DFT results

[DFT (PBEsol)] Ru3Ga2Al [Cmmm], (010) surface, 6.3 Å film: electronic density of states near the Fermi level (within about 0.2 eV) = 1.039 states/eV per atom
[TM] K2TeBr4 [I4/mmm, no. 139] (remark: doubtful): directional harmonic mean hole mass ⟨1/mh*⟩⁻¹ = 3.424 m_e
[hybrid DFT (HSE06)] BaPd2Sb2 [P4/nmm, no. 129]: electronic density of states near the Fermi level (within about 0.4 eV) = 0.432 states/eV per atom
[BEEF-vdW] NiAuIn4 [P4/mmm, no. 123], (101) surface, slab thickness = 14.6 Å: electronic density of states near the Fermi level (within about 0.2 eV) = 0.447 states/eV per atom